Calculated properties

According to GIPAW in r2SCAN-L, on the structure from r2SCAN, orthorhombic MgSiN2 (Pna21, No. 33) (element: Si) has a site-averaged δ_iso(²⁹Si) of -48 ppm and a maximum span Ω of the ²⁹Si magnetic shielding tensor of 15 ppm.